First-principles data

Mo$_6$ThSe$_3$S$_5$ [R3] by r²SCAN+rVV10 → bulk elastic modulus 104 GPa